Simulation summary

- adsorbed O atom on O-precovered Ir(111), precoverage 7.4 × 10¹⁴ cm⁻², periodic surface cell of 1.61 square nanometres: RPBE//rev-vdW-DF2 (remark: the same calculation in rev-vdW-DF2 missed its lab check on clean surfaces) formation energy relative to H2O(g) and H2(g) 1.59 eV